Compound & Space group & Case & Theory & Remark & Result \\
\hline
Sr2Pd2Ga(100) surface & #71 & 8.6 Å thick & DFT-r2SCAN & - & surface energy γ 0.81 J m-2 \\
MgPtPd4 & #65 & - & DFT-PBEsol & - & electronic DOS in a window of about ±0.2 eV centered on the Fermi energy 1.013 states/eV per atom \\
tetragonal SiS2 & I-42d & Sb substituting for Si, 1 in 8 & DFT-r2SCAN & - & net spin magnetic moment per cell 1 μB; largest on-site spin moment 0.133 μB \\
NaSr2O6I & Fm-3m & - & DFT-PBEsol & doubtful & mean NN distance 2.131 Å \\
A15 Mo3Ge & - & Co-on-Mo substitution, substituted fraction x = 1/24 & DFT-r2SCAN & doubtful & net spin magnetic moment per cell 2.304 μB \\
Al5P3As2 & #5 & neutral P vacancy (site 1 of 2), supercell of 30 atoms & DD-r2SCANH & doubtful & theoretical widest band gap in the vicinity of the Fermi level 1.041 eV \\
Ti3AlC & Cmcm & - & optPBE-vdW & - & electronic DOS in a window of about ±0.4 eV centered on the Fermi energy 0.718 states/eV per atom \\
Hf2TaSe6 & #148 & isolated sheet, 2-layer & r2SCAN+D3(BJ) & - & work function Φ 4.99 eV \\